First-principles data

According to r2SCAN+rVV10, zincblende CdTe has a lattice contribution to the thermal conductivity at 300 K, maximized over direction (Boltzmann equation, r2SCAN functional) of 5.52 W m-1 K-1.

According to r2SCAN meta-GGA, cubic Sc2O3 (space group Ia-3) has a lattice contribution to the thermal conductivity at 300 K, maximized over direction (Boltzmann equation, r2SCAN functional) of 14.21 W m-1 K-1.